First-principles data

Crystal	Symmetry	System	Method	Remark	Result
PbZnTe2	-	neutral Te vacancy (VTe) (next to 3 Pb) in a sheet, 36-atom cell, μi = μi(pure element)	r2SCAN+rVV10	doubtful: it includes the strain energy of another functional's geometry	formation energy 1.91 eV
TiCoNi2Al2	Cmmm	(010) facet, slab thickness = 12.4 Å	optPBE-vdW	-	calculated band gap 0.00 eV
Ni4AuAl3	P4/mmm	Al-site Zn (ZnAl) (site 1 of 3), 1 out of 12	r2SCAN+SOC	-	substitution energy 0.88 eV
Cu5Ge	R32	neutral Ge vacancy (VGe), supercell of 24 atoms	SG4	-	density of states within about 0.4 eV of the Fermi level 0.308 states/eV per atom
Ni7Ge2Si	I4/mmm	(100) surface, 7.2 Å film	DFT (PBEsol)	-	surface energy 1.64 J/m²
SiP2	-	P-site Ge (GeP) (site 2 of 4) in a sheet, 1 out of 32	HISS	-	calculated gap between filled and empty levels 1.334 eV; net spin moment of the cell 1 μB; largest spin moment on one atom 0.281 μB
MnNi14Sn	P4/mmm	-	DFT (PBEsol)	-	lattice constant a 5.007 Å; lattice constant c 7.029 Å
Sc5Co2Te	Fmmm	Sc-site Bi (BiSc) (4-fold site), 1 out of 20	r2SCAN+SOC	-	density of states within about 0.4 eV of the Fermi level 0.900 states/eV per atom
Fe12Ir2AlSn	P2/m	-	DFT (r2SCAN)	-	volume 12.9 Å³ per atom
PuOsB4	Cmmm	(010) surface, 14.1 Å film	hybrid DFT (HSE06)	not the ground state	work function 3.14 eV
RbNa4I5	C2/m	neutral I vacancy (VI) (next to 4 Na and 2 Rb), 30-atom cell, μi = μi(pure element)	MACE-MPA-0 (machine-learned potential)	-	formation energy 2.54 eV
Sc2Ge2Se5	Cm	-	PET-OMat-S (machine-learned potential)	without LO-TO splitting	highest zone-center phonon 241 cm⁻¹
Na4Li4HfSnO8	P-1	-	vdW-DF-C09	doubtful: it includes the strain energy of another functional's geometry	formation energy -2.19 eV per atom
SrRuOsO6	P312	(11-20) facet, slab thickness = 7.9 Å	hybrid DFT (HSE06)	doubtful	electron affinity 4.73 eV
Ag2GaAlO4	I-4	neutral Ag vacancy (site 2 of 2), 32-atom cell, from the pure elements	hybrid DFT (HSE06)	doubtful: it includes the strain energy of another functional's geometry	formation energy 1.76 eV
Ti2PtPdGa2	P-6m2	Ga-site Hg (HgGa) (next to 3 Pd, 2 Pt and 6 Ti), Hg doping level: 6.25%	DFT (r2SCAN)	-	lattice constant a 4.411 Å; lattice constant c 5.426 Å; mean distance from the doped site to its 11 nearest neighbours 2.817 Å; change in volume per atom 0.523 %